crystal; space group; case; functional; remark; result
one Ca atom inserted into an a-C:H network containing 36% hydrogen; -; charge +1, mean over cells; DFT (r2SCAN); "the glass is a bond-switching model; charge or spin leaves the guest in some cells"; "Bader charge of Ca in the initial-state minimum before the hop 1.46 e; total magnetic moment in the initial state of migration 1 μB; distance from Ca to its nearest atom at the start of migration 2.19 angstrom; E_strain(IS) of the amorphous host, migration -0.38 eV"
amorphous Al2O3 with 7.2 OH per nm²; -; "MoCl5 adsorbed on a full inhibitor layer of dichlorodimethylsilane (bound by SiMe2Cl2 + H* → SiC2H6Cl* + HCl; 3.6 per nm²), less one molecule per cell,, 1.11 nm² cell, gas at 10 Pa"; transition-state theory on optB88-vdW//r²SCAN+rVV10; "not checked against measurements; one patch of a glass that a learned potential made; the slab has a lower form; with estimated vibrations"; log₁₀ of the equilibrium fractional surface coverage of the undissociated molecule at 400 °C, reactions excluded -7.0
indium gallium zinc oxide; P2/m; pair made of Zn on the Ga site and N substituting for O (Zn_Ga–N_O), Ga and Zn ordered in rows, charge +1, spin 1/2, on the O site with 2 Ga and 2 Zn at a mean 1.99 Å, about Cs symmetry, nucleus: Zn with 4 O at 1.91 to 2.01 Å, part of the defect, 3.16 Å from the atom with the most spin; r²SCAN on HSE06 geometries; "this charge is never the stable one; the isotropic part lacks core polarization"; "isotropic hyperfine coupling constant of ⁶⁷Zn -0.33 MHz; b(⁶⁷Zn) (hyperfine convention A∥ = a + 2b) 0.09 MHz"
EtOH adsorbed on α-cristobalite SiO2(101) with 2.4 OSiMe3 and 2.4 OH per nm²; -; coverage 0.61 per nm², intact; ωB97M-V//r²SCAN+rVV10; "not checked against measurements; one of several forms of this termination"; E_slab+ads − E_slab − E_ads,free -0.81 eV
gas-phase reaction Hf(NMe2)3(NEt2) → HfH(NMe2)3 + EtN=CHMe; -; -; CCSD(T)//PBE0-D3(BJ); not checked against measurements; ΔH(298 K) of reaction 175.7 kJ/mol
B2 ScIr; Pm-3m; r2SCAN structure; PBEsol + Boltzmann transport with a constant relaxation time; the same calculation in r2SCAN missed its lab check on Hall coefficients for a constant mean free path; ordinary low-field Hall coefficient RH at 295 K (negative for electrons) 8.13 ×10⁻¹⁰ m³/C
single W adatom on the W(100) surface; -; -; transition-state theory on RPBE with r²SCAN+rVV10's prefactor; "the same calculation in r2SCAN+rVV10 missed its lab check on barriers; probably depends on the cell's size; the prefactor is assumed, and may be tenfold off"; "surface exchange rate per path for the adatom at 25 °C 1.9e-23 s⁻¹; surface exchange rate per path for the adatom at 100 °C 2.2e-16 s⁻¹; surface exchange rate per path for the adatom at 250 °C 2.5e-08 s⁻¹; surface exchange rate per path for the adatom at 400 °C 0.00072 s⁻¹"
hydrogen abstraction from H₂O* by acac*, yielding OH* and Hacac*, on Ru(0001); -; Hacac: acetylacetone (enol), acac: acetylacetonate; harmonic transition-state theory on optB88-vdW//rev-vdW-DF2; the same calculation in rev-vdW-DF2 missed its lab check on barriers; "200 °C forward rate constant per site at unit coverages, log10(k/s⁻¹) 11.0; 300 °C forward rate constant per site at unit coverages, log10(k/s⁻¹) 11.1; 400 °C forward rate constant per site at unit coverages, log10(k/s⁻¹) 11.2; log10 kb (s⁻¹ per site, unit coverages) at 300 °C 12.7"
the transition state of the gas-phase abstraction MoBr4 + CH3 → MoBr3 + CH3Br; -; quartet path; ωB97X-D3(BJ); -; "interatomic distance R(Mo-Br) of the cleaving bond 2.45 angstrom; Mayer bond order (MBO) of the Mo–Br bond being broken 0.95; length of the forming C–Br bond 2.38 angstrom; BO_Mayer(C–Br) of the forming bond 0.41"
amorphous InGaZnO_x (In/Ga/Zn molar ratio 4/2/3); -; "O atom (bonded to 4 In; 2.99 Å from the defect) at an O vacancy (charge 0; the missing O was bonded to 3 In and 1 Zn; nearest metals In at 1.8 Å, Zn at 1.8 Å, In at 2.5 Å, In at 3.1 Å and Zn at 3.6 Å)"; DFT (r2SCAN); "not checked against measurements; a learned potential made the glass; with the core hole its sign may differ"; "O 1s binding energy shift in the initial-state approximation, relative to the O mean in the pristine film 0.19 eV; initial-state O 1s core-level binding energy shift relative to the same atom in the defect-free structure 0.07 eV"
decomposition of adsorbed Ir(CH₂CHCH₂)(CH₂CCH₂) to adsorbed Ir(CH₂CHCH₂) and adsorbed CH₂CCH₂ on the Ir(211) surface; -; -; rev-vdW-DF2; this method missed its lab check; activation barrier relative to the adsorbed reactant 0.76 eV
otherwise H-terminated 4H-SiC(0001̄) with bilayer steps; -; reaction C3H8(g) → CH(CH3)2* + H* (dissociative adsorption) at two neighbouring atoms of a step's edge (bare Si and bare Si), 2.62 nm² cell; transition-state theory on HSE06-D3(BJ)//r²SCAN+rVV10; "r2SCAN+rVV10 missed its lab check on barriers; a spin crossing wasn't calculated; a structure isn't fully relaxed"; log10 of the rate constant in s⁻¹ from the adsorbed state at 1100 °C 10.3